HSE gives Zr6Sn2O in Fm-3m (on the lattice of Ti6Sn2O) a calculated bandgap energy of 0.00 eV.
HSE predicts that TiNiCuAl in F-43m, cubic (+1% equibiaxial strain in (001), other strain components zero) has a calculated bandgap energy of 0.00 eV.
r²SCAN predicts that Ga3NO3 in R-3m, rhombohedral has a calculated bandgap energy of 2.46 eV.
PBEsol+D3 gives cubic perovskite SrSiO3 (under 5 GPa pressure) a calculated bandgap energy of 3.16 eV.
WC gives NbMoPtAl5 in Pmm2, orthorhombic a calculated bandgap energy of 0.00 eV.
LDA predicts that LaAg5 in P6/mmm, hexagonal has a calculated bandgap energy of 0.00 eV.
HSE06+D3(BJ) gives AsSeCl in C2/m, monoclinic a calculated bandgap energy of 1.52 eV.
HSE predicts that BaAl3Si in I4mm, tetragonal has a calculated bandgap energy of 0.00 eV.